| crystal | symmetry | system | functional | result | lab value |
|---|---|---|---|---|---|
| SrYPd$_2$Bi$_3$ | P$\bar{4}$m2, no. 115 | - | r2SCAN | ρ$_{calc}$ 8.36 g cm⁻³; signed distance to the hull of all other phases (positive above) 144 meV per atom; cohesive energy 3.68 eV atom⁻¹; density of states at the Fermi level 0.39 per eV per atom | - |
| α-SnO | - | no spin | r2SCAN+rVV10 | ρ$_{calc}$ 6.52 g cm⁻³; cohesive energy 4.58 eV atom⁻¹; density of states at the Fermi level 0.019 per eV per atom | SnO (P4/nmm): cohesive energy = 4.3 eV per atom (heat of atomization of crystalline solid); SnO (tetragonal, P4/nmm): density = 6.446 g/cm³ |